Calculated properties

the transition state in the aqueous cleavage of the Al-N bond of Al(OH)2(H2O)-NHAl(OH)2(H2O) (a cluster model of AlN) by acid hydrolysis with H3O⁺, 3 further explicit waters, etchant at 1 mol/L, hydrolysis; at this point: Al-N breaks by B3LYP-D4/C-PCM → length of the Al–N bond to the leaving group 3.067 angstrom, imaginary frequency magnitude 110 cm^-1
gaseous Al(NEt2)2⁺, singlet, cation of: bis(diethylamido)aluminium by ωB97X-D3(BJ) → Al–N distance (center to ligand) 1.728 angstrom, θ(N–Al–N) 167 °